Computed values

With rSCAN, we obtain for ordered Ta0.5Nb0.5C (space group R-3m) (lattice parameters set to TaMoC2 values) a calculated energy gap of 0.00 eV. Calculations on YBaSiH (space group P-6m2) with DFT-PBEsol yield a wavenumber of the lowest-lying optical phonon at the Brillouin zone centre (negative if imaginary) of 82.47 cm^-1. Calculations on AlBN2 (space group P3m1) (at 4.5 gigapascals) with PBE+D3(BJ) yield a calculated energy gap of 0.00 eV. With SCAN, we obtain for VGe3 (space group Pm-3n) (ε_[111] = +2.4%, uniaxial) a magnetization M of 0.50 μB per atom.